First-principles data

Q: What does r2SCAN ΔSCF on r2SCAN+rVV10 geometries give for an O atom (in CO2; bonded to C, and to Si of the surface; accepting an H bond from O) of reacted CO2 (inserted into a surface Si-O bond) on amorphous SiO2 bearing 4.1 OH groups per square nanometer (coverage 0.69 per nm²) (remark: its lab check passed, but had no case like this; one small patch, and a learned potential made the glass; the surface is metastable, as it has a lower form; other products may be lower)?
A: The core-level O 1s binding energy (from the vacuum level of the adsorbate-free surface, calibrated to one measured line) is 539.53 eV, the core-level O 1s binding-energy shift (relative to the substrate's own line) is 1.32 eV, the initial-state part of the O 1s shift (relative to the substrate's own line) is 1.24 eV and the final-state (screening) part of the O 1s shift (relative to the substrate's own line) is 0.08 eV.